First-principles data

PBEsol on r²SCAN geometries run on cubic OsAl (Pm3̄m), Cd solute, rich limits set by the pure elements or spontaneous vacancies, ignoring other compounds (remark: the same calculation in r2SCAN missed its lab check; this route is in doubt) finished: equilibrium activation energy of diffusion by Os vacancies, from its most stable site (Os-rich) = 4.27 eV, equilibrium activation energy of diffusion by Al vacancies, from its most stable site (Os-rich) = 7.16 eV, equilibrium activation energy of diffusion by Os vacancies, from its most stable site (Al-rich) = 3.57 eV, equilibrium activation energy of diffusion by Al vacancies, from its most stable site (Al-rich) = 9.28 eV